According to MACE-MPA-0 (machine-learned potential), TaZnTl₂ (No. 123) has a lowest zone-center optical phonon frequency (negative if imaginary) of 45.97 cm⁻¹.
At the r²SCAN level, SnSTe (F-43m) (on the lattice of ReSTe) shows an average nearest-neighbor distance of 2.600 angstrom and an average nearest-neighbor distance at the 3-coordinate Sn site of 2.518 angstrom.
At the MACE-MPA-0 (machine-learned potential) level, Ca₂TaPbO₆ (No. 146) shows a bulk modulus B0 of 107 GPa.
According to GGA-PBEsol, FeZn₅ (No. 65) (constrained to the FeNi₅ lattice) has a N(E) within ~0.2 eV of EF of 0.370 states/eV per atom, a spin polarization around the Fermi energy of -26.84 % and a largest single-site spin moment (m_max) of 1.422 Bohr magnetons.
According to r²SCAN, Hf₃Fe₄Sn (No. 166) (constrained to the Hf₃Fe₄Al lattice) has an average nearest-neighbor distance of 2.622 angstrom and an average nearest-neighbor distance at the 8-coordinate Sn site of 2.663 angstrom.
At the HSE level, GaAl₃P₂As₂ (No. 38) (-2.4% biaxial strain parallel to (010)) shows a theoretical Eg^dir of 1.734 eV, an energy difference ΔE with respect to the unstrained lattice of 13.80 meV/atom and an average in-plane stress (tensile positive) of -4.317 GPa.
At the HSE12s level, Mo₅Ir₃Ni₂ (No. 8) (under 10 GPa pressure) shows a N(E) within ~0.2 eV of EF of 0.622 states/eV per atom.
According to HISS, LaNiO₆Cl (No. 149) (remark: not the ground state) has a cell volume per atom of 11.6 Å³ per atom.
According to PBEsol+SOC, FeCo3Al2 (P4/mmm) (+1% uniaxial strain along [001]) has a magnetic moment of 0.85 μ_B/atom.
At the revTPSS level, diyttrium carbide electride (No. 166) ([0001]–[112̄0] shear strain: +1.8%) shows a N(E) within ~0.2 eV of EF of 0.909 states/eV per atom and a mean carrier speed at the Fermi energy of 2.073 10⁵ m/s.
At the DFT-LDA level, silane (No. 15) shows a theoretical band-gap energy of 5.80 eV.
At the r²SCAN level, CrCo₂Ge Heusler alloy shows a magnetic moment of 1.00 μ_B/atom.
At the DFT-LDA level, NaCl-type neptunium nitride shows a cell volume per atom of 13.4 Å³ per atom.
According to mBJ, CsPbInCl₆ (No. 149) (+0.75% biaxial strain parallel to (0001)) has a theoretical band-gap energy of 4.89 eV.
According to rev-vdW-DF2, La₃InTe₆ (No. 160) has a formation enthalpy of -1.13 eV per atom.
According to r²SCAN+rVV10, Zr₂Mo₂CrC₅ (No. 160) has a N(E) within ~0.2 eV of EF of 0.238 states/eV per atom, a spin polarization around the Fermi energy of 0.60 % and a largest single-site spin moment (m_max) of 2.209 Bohr magnetons.